Crystal	Space group	Case	Functional	Result	experiment
Al2O3 (010)	P2_1/c, #14	t_film = 18.0 Å	rVV10	calculated band gap 3.09 eV	bulk Al2O3 (sapphire, R-3c): band gap 8.86 eV (perpendicular orientation)
RuRh	P-3m1, #164	-	vdW-DF2	density of states within about 0.2 eV of the Fermi level 1.074 states/eV per atom; mean Fermi velocity 4.415 10⁵ m/s	-